Formula & System & Method & Remark & Result \\
\hline
Ni-doped Σ3 (111)[1$\bar{1}$0] symmetric tilt grain boundary of fcc Cu & one solute atom per 0.66 nm² & r2SCAN & only its sign was checked against measurements & Rice-Wang change in the work of separation per solute atom (negative if embrittling) (solute at its most stable site on either fracture surface) 0.02 eV; change in the work of separation per area (solute at its most stable site on either fracture surface) 0.00 J/m² \\
chlorine impurity at the CSL Σ5 (310)[001] symmetric tilt boundary in fcc rhodium & one solute atom per 0.91 nm² & r2SCAN & only its sign was checked against measurements & Rice-Wang change in the work of separation per solute atom (negative if embrittling) (solute left where the cleavage finds it) -3.67 eV; change in the work of separation per area (solute left where the cleavage finds it) -0.64 J/m² \\
interstitial H at the (112)[1-10] symmetric tilt grain boundary in θ-CuAl2 & one solute atom per 0.83 nm² & RPBE & not checked against measurements; the fracture surfaces are metastable & Rice-Wang change in the work of separation per solute atom (negative if embrittling) (solute at its most stable site on either fracture surface) -0.72 eV \\
Mg at the coincidence interface of Cu(111) with N-terminated WC-type TaN(0001) & one solute atom per 0.66 nm², matched at 4:3 surface cells, rotated by 30°, TaN strained by -0.6% and -0.6% & RPBE & the same calculation in r2SCAN missed its lab check; an idealized interface, with no sites tried inside the TaN; the fracture surfaces are metastable & Rice-Wang change in the work of separation per solute atom (negative if embrittling) (solute on the TaN fracture surface) -0.33 eV \\
In at the coincidence-lattice interface between Cu(111) and Si-terminated 3C-SiC(111) & one solute atom per 0.72 nm², matched at 13:9 surface cells, rotated by 13.9°, SiC strained by -1.4% and -1.4% & r2SCAN & this method missed its lab check; an idealized interface, with no sites tried inside the SiC; the conductor would break within itself first & Rice-Wang change in the work of separation per solute atom (negative if embrittling) (solute on the Cu fracture surface) -1.17 eV; change in the work of separation per area (solute on the Cu fracture surface) -0.26 J/m² \\
interstitial H at the coincidence interface of Al-terminated θ-CuAl2(001) with two sheets of graphene & one solute atom per 1.08 nm², matched at 3:20 surface cells, rotated by 15°, graphene strained by 3.5% and -0.4% & r2SCAN+rVV10 & the same calculation in r2SCAN missed its lab check; an idealized interface, with no sites tried inside the graphene & Rice-Wang change in the work of separation per solute atom (negative if embrittling) (solute on the graphene fracture surface) 1.52 eV; change in the work of separation per area (solute on the graphene fracture surface) 0.23 J/m² \\
B substituting for Si at the (110) twin boundary in MnP-type NiSi & one solute atom per 0.68 nm² & r2SCAN & not checked against measurements; the fracture surfaces are metastable & Rice-Wang change in the work of separation per solute atom (negative if embrittling) (solute at its most stable site on either fracture surface) -0.28 eV; change in the work of separation per area (solute at its most stable site on either fracture surface) -0.07 J/m²; free-surface segregation energy from a substitutional site in bulk NiSi (negative if bound) (solute at its most stable site on either fracture surface) -0.67 eV \\
substitutional Zn on the Al site at the Σ3 (112)[1$\bar{1}$0] symmetric tilt grain boundary of CsCl-type NiAl & one solute atom per 0.80 nm² & PBEsol & not checked against measurements & Rice-Wang change in the work of separation per solute atom (negative if embrittling) (solute at its most stable site on either fracture surface) -0.12 eV \\
O-doped Σ7 (321)[$\bar{1}$11] symmetric tilt grain boundary in bcc W & one solute atom per 0.94 nm² & RPBE & only its sign in r2SCAN was checked against measurements & Rice-Wang change in the work of separation per solute atom (negative if embrittling) (solute left where the cleavage finds it) -2.60 eV \\
Al at the Σ9 (114)[1-10] symmetric tilt grain boundary in bcc Mo & one solute atom per 0.84 nm² & r2SCAN & only its sign was checked against measurements & Rice-Wang change in the work of separation per solute atom (negative if embrittling) (solute left where the cleavage finds it) -0.69 eV; change in the work of separation per area (solute left where the cleavage finds it) -0.13 J/m² \\
S substituting for Ru at the Σ3 (111)[1-10] symmetric tilt grain boundary in CsCl-type RuAl & one solute atom per 0.62 nm² & r2SCAN & not checked against measurements; the fracture surfaces are metastable & Rice-Wang change in the work of separation per solute atom (negative if embrittling) (solute at its most stable site on either fracture surface) -2.55 eV; change in the work of separation per area (solute at its most stable site on either fracture surface) -0.66 J/m²; free-surface segregation energy from a substitutional site in bulk RuAl (negative if bound) (solute at its most stable site on either fracture surface) -3.88 eV \\
S substituting for Si at the coincidence interface of C54 TiSi2(001) with Ta-terminated WC-type TaN(0001) & one solute atom per 1.38 nm², matched at 7:19 surface cells, rotated by 4.2°, TaN strained by -1.2% and -1.8%, with a the shortest axis and c the longest & PBEsol & the same calculation in r2SCAN missed its lab check; an idealized interface, with no sites tried inside the TaN; the conductor would break within itself first & Rice-Wang change in the work of separation per solute atom (negative if embrittling) (solute on the TaN fracture surface) -1.41 eV \\
B_i at the (011) twin in C54 TiSi$_{2}$ & one solute atom per 1.13 nm², with a the shortest axis and c the longest & PBEsol & not checked against measurements; the fracture surfaces are metastable & Rice-Wang change in the work of separation per solute atom (negative if embrittling) (solute at its most stable site on either fracture surface) -0.93 eV \\
S in hcp Ru at the symmetric tilt grain boundary with boundary plane (11$\bar{2}$1) and rotation axis [1$\bar{1}$00] & one solute atom per 0.84 nm² & RPBE & only its sign in r2SCAN was checked against measurements & Rice-Wang change in the work of separation per solute atom (negative if embrittling) (solute at its most stable site on either fracture surface) -3.45 eV \\
Mo at the coincidence interface of Rh(111) with Ti-terminated TiN(111) & one solute atom per 1.00 nm², matched at 16:13 surface cells, rotated by 13.9°, TiN strained by -0.4% and -0.4% & r2SCAN & this method missed its lab check; an idealized interface, with no sites tried inside the TiN; the conductor would break within itself first & Rice-Wang change in the work of separation per solute atom (negative if embrittling) (solute on the Rh fracture surface) -0.54 eV; change in the work of separation per area (solute on the Rh fracture surface) -0.09 J/m² \\
C solute atom at a CSL interface of Cu(111) and Ru(0001) & one solute atom per 0.72 nm², matched at 13:12 surface cells, rotated by 16.1°, Ru strained by -2.7% and -2.7% & PBEsol & the same calculation in r2SCAN missed its lab check; an idealized interface, with no sites tried inside the Ru; the conductor would break within itself first & Rice-Wang change in the work of separation per solute atom (negative if embrittling) (solute on the Ru fracture surface) -0.25 eV \\